DFT results

Calculations on the reaction Al* + NbF5(g) → [1 Nb in Al's place, with 2 F adsorbed]* + AlF3(g) at a top Al atom (originally bonded to 3 O) on bare a-Al2O3 slab (1.11 nm^2 surface supercell) with r²SCAN+rVV10 (remark: not checked against measurements; one patch of a glass that a learned potential made) yield a reaction energy ΔE of the surface conversion of -1.55 eV.
With HSE06-D3(BJ)//r²SCAN+rVV10, we obtain for the reaction Zr* + 2 BF3(g) → [2 B in Zr's place, with 2 F adsorbed]* + ZrF4(g) at a top Zr atom (originally bonded to 6 O) on bare (-111) surface of monoclinic ZrO2 (1.33 nm^2 surface supercell) (remark: not checked against measurements) a reaction energy ΔE of the surface conversion of -1.74 eV.